Computed values

Li7NiN2 in #156
functional: r2SCAN
volume: 12.3 Å³ per atom